First-principles data

r²SCAN run on Ni2PtSi [I4/mcm] finished: ρ = 11.83 g/cm3, energy above the convex hull of competing phases = 19 meV atom⁻¹, energy of cohesion = 5.40 eV atom⁻¹, density of states at the Fermi level = 0.27 per eV per atom
r²SCAN+U run on monoclinic Na2FeAlSi4O12 [C2] finished: ρ = 3.46 g/cm3, energy above the convex hull of competing phases = 1 meV atom⁻¹